r²SCAN run on F6 Mg1 Rb2 Zn1 (space group No. 123) finished: ΔE_f = -3.18 eV atom⁻¹
r2SCAN+rVV10 run on Y3Ga5 (space group Pnma) finished: ρ_calc = 6.13 g/cm^3, energy relative to competing phases = 26 meV atom⁻¹, cohesive energy = 4.28 eV atom⁻¹, D(E_F) = 0.46 per eV per atom